## C in Fd-3m, As on C's site next to interstitial C, charge -1, Cs symmetry, atom: the defect's C, with 3 C as neighbours
DFT-r2SCAN results
remark: the defect has a further local mode, which wasn't calculated
single-atom spring constant k$_{max}$ along the stiffest direction with all other atoms clamped: 103.1 eV/Å²
on-site IFC (intermediate axis, other atoms fixed): 82.4 eV/Å²
on-site force constant along the softest direction (all other atoms fixed): 7.66 eV/Å²